Calculated properties

SrCaTi2F12 (space group R-3m, #166) by HSE (remark: doubtful: the cell and its end members may not have kept one structure) → energy of mixing from SrTiF6 and CaTiF6 in the R-3m structure -1.656 meV/atom